formula  symmetry  system  theory  result  observed
α'-strontium orthosilicate  Pnma, no. 62  -  r²SCAN  electronic part of the relative permittivity at the r²SCAN level 3.10  -
monoclinic Ca7BeGe16O40  Cm, no. 8  -  r2SCANh  calculated SOC-corrected band gap 4.48 eV; theoretical density 5.07 g/cc; E_hull (compound itself excluded from the hull) 30 meV atom⁻¹  -
MgCu2-type lanthanum dialuminide  -  -  r²SCAN  formation enthalpy -0.54 eV/atom  formation enthalpy -36 kcal/mol (298 K)
GaAl3N4  Pm  Mn on Ga's site  r2SCAN, against HSE06's band edges  donor CTL below the CB minimum 3.07 eV; acceptor level above the VBM 2.58 eV; depth of the deepest CTL from the closest band edge 2.35 eV; photon energy ħω_max at the maximum of the defect emission band 1.95 eV; classical capture barrier 1.51 eV  -